Simulation summary

When the reaction RuO4(g) + 4/5 Si2H6(g) → Ru(s) + 8/5 SiO(g) + 12/5 H2O(g) is calculated with r²SCAN+rVV10//rev-vdW-DF2 (remark: this method missed its lab check, putting depositions too far uphill), the reaction energy from total electronic energies is -4.48 eV, the reaction free energy at 200 °C with each gas at 1 bar is -5.73 eV, the reaction free energy at 300 °C with each gas at 1 bar is -6.05 eV and the reaction free energy at 400 °C with each gas at 1 bar is -6.36 eV. When the reaction Mo(acac)3(g) + 15/2 CH3CH(CH3)OH(g) → Mo(s) + 15/2 CH3C(CH3)O(g) + 2 CH3CHO(g) + 4 CO(g) + 7 CH4(g) (acac: acetylacetonate) is calculated with RPBE//rev-vdW-DF2 (remark: this method missed its lab check, putting depositions too far uphill), the reaction energy from total electronic energies is 2.38 eV, the reaction free energy at 200 °C with each gas at 1 bar is -8.32 eV, the reaction free energy at 300 °C with each gas at 1 bar is -10.27 eV and the reaction free energy at 400 °C with each gas at 1 bar is -12.20 eV.